A (001) slab of AuCsSe3 in C2/c, monoclinic (thickness t = 14.1 Å) was studied in TASK, where its ionization potential equals 5.01 eV.